Crystal; Symmetry; Case; Functional; Remark; Ionization potential [eV]
W2SSe3; Pmn21; sheet, 2 layers; r2SCAN+D3(BJ); doubtful; 5.48
(11-20) AlBN2 surface; P3m1; 7.1 Å film; DFT-r2SCAN; -; 5.13